Rb3PdF5 (P4/mbm): theory against experiment

Lattice constant a. Calculations give 7.409 Å with r2SCAN meta-GGA. In the lab it is 7.467 Å (Rb3PdF5 type) and 7.462 Å (tetragonal, single crystal).

Lattice constant c. Calculations give 6.42 Å with r2SCAN meta-GGA. In the lab it is 6.457 Å (tetragonal, single crystal) and 6.497 Å (Rb3PdF5 type).